{"compound": "CsKMgCdSb₂", "space_group": "Pmm2", "method": "DFT-HSE06", "lattice constant a [Å]": 4.857, "lattice constant b [Å]": 4.864, "lattice constant c [Å]": 8.967, "density [g/cm³]": 4.330, "mean distance to the nearest neighbour [Å]": 3.198, "mean distance from K to its 8 nearest neighbours [Å]": 3.672}
{"compound": "La₄Ni₃Pb₄", "space_group": "R3", "system": "Sr replacing La (7-fold site), substituted fraction x = 1/12", "method": "DFT-r2SCAN", "lattice constant a [Å]": 9.827, "lattice constant c [Å]": 10.48, "mean distance from the doped site to its 7 nearest neighbours [Å]": 3.266, "change in volume per atom [%]": 0.165}
{"compound": "Sn₂Sb₂Te₅", "space_group": "Cm", "method": "DFT-PBEsol", "lattice constant a [Å]": 13.69, "lattice constant b [Å]": 6.184, "lattice constant c [Å]": 9.690}
{"compound": "RhNi", "space_group": "I4₁/amd", "method": "DFT-r2SCAN", "lattice constant a [Å]": 3.613, "lattice constant c [Å]": 7.443}
{"compound": "PtAg₄", "space_group": "I4/m", "method": "DFT-r2SCAN", "lattice constant a [Å]": 6.393, "lattice constant c [Å]": 4.104, "density [g/cm³]": 12.41, "mean distance to the nearest neighbour [Å]": 2.849, "mean distance from Ag to its 12 nearest neighbours [Å]": 2.875}
{"compound": "MnS₂", "space_group": "Pm", "method": "rVV10", "lattice constant a [Å]": 5.652, "lattice constant b [Å]": 3.329, "lattice constant c [Å]": 11.39}
{"compound": "ScGa₂AlN₄", "space_group": "Pm", "system": "Hf replacing Sc, substituted fraction x = 1/4", "method": "DFT-PBEsol", "lattice constant a [Å]": 5.209, "lattice constant b [Å]": 3.253, "lattice constant c [Å]": 5.641, "mean distance from the doped site to its 4 nearest neighbours [Å]": 2.045, "change in volume per atom [%]": 1.058}
{"compound": "AuCu2GaS4", "space_group": "I-42m", "system": "P substituting for S, 1 in 16", "method": "DFT-r2SCAN", "lattice constant a [Å]": 5.404, "lattice constant c [Å]": 10.47, "mean distance from the doped site to its 4 nearest neighbours [Å]": 2.292, "change in volume per atom [%]": -0.009}